β-Si3N4 (P63/m), Cr on Si's site, charge +1, spin 1/2, about Cs symmetry, nucleus: N with 2 Si at 1.76 to 1.77 Å and 1 Cr at 1.77 Å, 1.77 Å from the atom with the most spin, mean of 3 alike by HSE06 → a_iso(¹⁴N) -9.76 MHz, axial part b of the ¹⁴N hyperfine interaction (A∥ = a_iso + 2b) -3.58 MHz, quadrupolar coupling constant CQ for nitrogen-14 -0.53 MHz, quadrupolar asymmetry parameter ηQ 0.67, Voronoi spin population of the atom -0.072 electrons, s-projected spin magnetization within the atom's PAW sphere -0.005 electrons